Computed values

V2Pt9In in P4/mmm
functional: r2SCAN meta-GGA
logarithmic volume derivative of the magnetic moment: 1.43
incompressibility K: 240 GPa

Pd12Au3Al in P4/mmm
functional: r2SCAN meta-GGA
electronic density of states at the Fermi level N(EF): 1.01 per eV per atom

LaCu2ZnGa in I-4m2
functional: r2SCAN meta-GGA
average Bader charge of La: 1.54 e
average Bader charge of Cu: -0.61 e
average Bader charge of Zn: -0.11 e
average Bader charge of Ga: -0.22 e

Ba4Zn3F14 in P-62m
functional: r2SCAN+SOC
valence-band spin splitting: 0.00 meV
SOC-induced conduction-band spin splitting: 0.00 meV

RbTl3Br6 in P21/c
functional: r2SCAN+rVV10
conduction-band density-of-states effective mass: 6.4 mₑ
CB effective density of states at 300 K: 4e+20 cm⁻³
energy difference between the first and second conduction bands: 0.00 eV
effective mass of holes: 2.5 mₑ
mdh*: 4.2 mₑ
valence band effective density of states Nv at 300 K: 2.2e+20 cm⁻³

ScVIr2Sb2 in Pmn21
functional: r2SCAN meta-GGA
average Bader charge of Sc: 1.60 e
average Bader charge of V: 1.26 e
average Bader charge of Ir: -1.56 e
average Bader charge of Sb: 0.13 e

C12H10O2S2 in P21/c
functional: r2SCAN+rVV10
conduction-band density-of-states effective mass: 2.8 mₑ
CB effective density of states at 300 K: 1.2e+20 cm⁻³
energy difference between the first and second conduction bands: 0.01 eV
effective mass of holes: 49 mₑ
mdh*: 24 mₑ
valence band effective density of states Nv at 300 K: 3e+21 cm⁻³

Hf3Cu8 in Pnma
functional: r2SCAN meta-GGA
interband ε2 at 3 eV: 12
interband ε2 at 5 eV: 6.8

SrFeRuAs2 in I-4m2
functional: r2SCAN meta-GGA
principal EFG component Vzz at the Sr site: -3.14 ×10²¹ V/m²
EFG asymmetry (Sr): 0.02
magnitude of the Sr quadrupole coupling constant: 23.1 MHz
highest nuclear quadrupole resonance frequency of strontium: 3.86 MHz
principal EFG component Vzz at the Fe site: 1.73 ×10²¹ V/m²
EFG asymmetry (Fe): 0.01

Ti3V3Sn2 in Pmm2
functional: r2SCAN meta-GGA
partial DOS of Ti 3d states at EF per eV and Ti atom: 1.15
partial DOS of V 3d states at EF per eV and V atom: 0.80
partial DOS of Sn 5s states at EF per eV and Sn atom: 0.012
partial DOS of Sn 5p states at EF per eV and Sn atom: 0.14

La3Au4Zn2 in Amm2
functional: r2SCAN meta-GGA
volume-specific absorption cross-section σ_abs/V of a small sphere in H₂O (400–700 nm): 23 μm²/μm³
volume-specific absorption cross-section σ_abs/V of a small sphere in H₂O (700–1350 nm): 5.5 μm²/μm³

Ba2ScIrO6 in Fm-3m
functional: r2SCAN meta-GGA
theoretical band gap: 0.00 eV

Pd7SnSb2 in I4/mmm
functional: r2SCAN meta-GGA
product of resistivity and electron mean free path along the least favourable axis: 21.5 ×10⁻¹⁶ Ω m²

SrLa7Cu3ZnO16 in P1
functional: r2SCAN meta-GGA
principal EFG component Vzz at the Sr site: -7.52 ×10²¹ V/m²
EFG asymmetry (Sr): 0.37
magnitude of the Sr quadrupole coupling constant: 55.5 MHz
highest nuclear quadrupole resonance frequency of strontium: 9.14 MHz
principal EFG component Vzz at the Zn site: 7.62 ×10²¹ V/m²
EFG asymmetry (Zn): 0.02

RaAcCuTe3 in Cmcm
functional: r2SCAN+rVV10
principal EFG component Vzz at the Ra site: -7.54 ×10²¹ V/m²
EFG asymmetry (Ra): 0.75
principal EFG component Vzz at the Cu site: -1.49 ×10²¹ V/m²
EFG asymmetry (Cu): 0.12
magnitude of the Cu quadrupole coupling constant: 7.92 MHz
highest nuclear quadrupole resonance frequency of copper: 3.97 MHz

Bi3V16O32 in P1
functional: r2SCAN+U
shear elastic modulus: 64.5 GPa
elastic modulus (E): 169 GPa
ν: 0.31
crystallographic density Dx: 5.57 g/cm³
incompressibility K: 150 GPa
elastic anisotropy (universal index): 1.2

Rb2LiSb in Cmcm
functional: r2SCAN+rVV10 shifted to the HSE06 gap
refractive index for 589 nm light polarised parallel to the a-axis: 3.09
refractive index along the b axis at 589 nm: 3.16
nc(589 nm): 3.18

Sr2YInS5 in Cmc21
functional: r2SCAN meta-GGA
per-atom electron population of the occupied Y(4d) states: 1.8
per-atom electron population of the occupied In(5s) states: 0.9
normalized first moment of the occupied In 5s projected density of states about the VBM: -6.19 eV
per-atom electron population of the occupied In(5p) states: 1.6
per-atom electron population of the occupied S(3p) states: 5.0
normalized first moment of the occupied S 3p projected density of states about the VBM: -1.66 eV

PaVI6 in P-31m
functional: r2SCAN+U+rVV10 shifted to the HSE06 gap
ordinary refractive index at 589 nm: 2.10
nc(589 nm): 2.27

Cu3Au-type Sc3In
functional: r2SCAN meta-GGA
remark: metallic, and in good metals electrons carry most of the heat
electronic contribution to the thermal conductivity (WF law, PBEsol, 300 K): 18 W/mK
ratio of bulk to shear moduli (K/G): 1.51
longitudinal elastic wave velocity (vl): 5.26 km s⁻¹
transverse elastic wave velocity vt: 3.12 km s⁻¹
average sound velocity: 3.46 km s⁻¹
Debye temperature: 361 K
theoretical minimum κL: 0.79 W/mK
experiment: Sc3In (P63/mmc): Debye temperature 343 K (from elastic constants, sound velocity)

NbMoB in Cmcm
functional: r2SCAN meta-GGA
volume per atom: 12.9 Å³ per atom

AuTi4N3 in P63/mmc
functional: r2SCAN meta-GGA
theoretical band gap: 0.00 eV

TiCr2Mn3 in P4/mmm
functional: r2SCAN meta-GGA
volume per atom: 14.2 Å³ per atom

Ni2RuIr2 in Immm
functional: r2SCAN meta-GGA
⟨ε2^inter⟩ (800–2500 nm): 91

MgRh3Zn2 in P4/mmm
functional: r2SCAN meta-GGA
principal EFG component Vzz at the Mg site: 0.13 ×10²¹ V/m²
EFG asymmetry (Mg): 0.00
magnitude of the Mg quadrupole coupling constant: 0.603 MHz
highest nuclear quadrupole resonance frequency of magnesium: 0.181 MHz
principal EFG component Vzz at the Zn site: -0.14 ×10²¹ V/m²
EFG asymmetry (Zn): 0.00

CsPb2IF4 in P4/mmm
functional: r2SCAN meta-GGA
energy spacing of the two uppermost valence bands: 0.42 eV

Ag2TiV2S6 in C2/m
functional: r2SCAN meta-GGA
principal EFG component Vzz at the V site: -2.42 ×10²¹ V/m²
EFG asymmetry (V): 0.08
magnitude of the V quadrupole coupling constant: 3.04 MHz
highest nuclear quadrupole resonance frequency of vanadium: 0.652 MHz

Y2Ni3Ru in R-3m
functional: r2SCAN meta-GGA
electronic density of states at the Fermi level N(EF): 0.74 per eV per atom

Cs12O3Cl5 in P-62m
functional: r2SCAN+rVV10
product of resistivity and electron mean free path along the least favourable axis: 638 ×10⁻¹⁶ Ω m²
transport spin polarization Pt: -82 %

GdPd2Ge2 in I4/mmm
functional: r2SCAN meta-GGA
partial DOS of Gd 5d states at EF per eV and Gd atom: 0.69
partial DOS of Gd 4f states at EF per eV and Gd atom: 0.047
partial DOS of Pd 4d states at EF per eV and Pd atom: 0.34
partial DOS of Ge 4s states at EF per eV and Ge atom: 0.047
partial DOS of Ge 4p states at EF per eV and Ge atom: 0.35

BiInS in C2/m
functional: r2SCAN+rVV10
b-axis hole effective mass: 0.12 mₑ
hole effective mass at 3° from the c* axis: 2.0 mₑ
hole eff. mass (3° from a): 11 mₑ

Cs8As2Te in Immm
functional: r2SCAN+rVV10
formation enthalpy: -0.69 eV per atom